Simulation summary

Crystal & Space group & Theory & B0 [GPa] \\
\hline
Ca₅Zn₄Ge & P4/mmm & DFT-PBEsol & 40 \\